First-principles data

When an O atom (bonded to 3 In; 2.59 Å from the defect) at an O vacancy holding one H (charge +1; as H on metal; the missing O was bonded to 2 In and 2 Ga; nearest metals Ga at 1.9 Å, In at 2.3 Å, Ga at 2.4 Å, In at 2.5 Å and Ga at 3.4 Å) in indium gallium oxide (amorphous, 3 In per 1 Ga) is calculated with HSE06 on r2SCAN geometries (remark: such values missed their lab check; a learned potential made the glass; the structure isn't a minimum in HSE06; includes a lasting rearrangement of the glass), the electric quadrupole coupling constant C_Q of the O-17 nucleus is 5.04 MHz.
We ran HSE06 on interstitial Fe in Si2CN4 (Aea2) (remark: a lower state may be missing; this method missed its lab check on levels) and found that its zero-phonon line for hole capture in charge state 0 is 3.34 eV, its relaxation energy E_rel (hole capture, initial charge 0) is 2.09 eV, its average phonon energy ⟨ħω⟩ for hole trapping at a defect of charge 0 is 64 meV, its classical hole capture barrier (q = 0) is 0.19 eV, its Eem (radiative h⁺ capture, initial charge 0) is 1.25 eV and its free-to-bound emission linewidth at 300 K (hole capture in charge state 0) is 0.94 eV.
When the reaction O(surface) + 1/2 S2(g) → S(surface) + 1/2 O2(g) on initially bare tetragonal SrTiO3(001), SrO-ended, after replacing 0.8 O per nm² by S (1.21 nm² cell) is calculated with r2SCAN+rVV10 (remark: not checked against measurements), the avg. reaction energy, zero to current coverage is 0.31 eV.
When the reaction Rh(CH3C(O)CHC(CH2)O)(acac)2* → Rh(acac)2* + CH3C(O)CHC(CH2)O* on Rh(111) precovered with 23.5 B per nm² (1.57 nm² cell, acac: acetylacetonate) is calculated with harmonic transition-state theory on rev-vdW-DF2 (remark: this method missed its lab check on clean surfaces' barriers; the surface itself rearranges; the layer rearranges into a lower form than its reference; the layer has a lower arrangement that the search missed; counts from the reactant's rearranged layer; the search may have missed a lower arrangement of the layer), the lg(k_fwd/s⁻¹) at 200 °C is 8.9, the lg(k_fwd/s⁻¹) at 300 °C is 9.7 and the lg(k_fwd/s⁻¹) at 400 °C is 10.4.